Simulation summary

formula	space group	functional	remark	maximum zone-center phonon frequency (no LO-TO splitting) [1/cm]
Cs2SnClBr5	I4mm, #107	PET-OMat-S (machine-learned potential)	without LO-TO splitting	257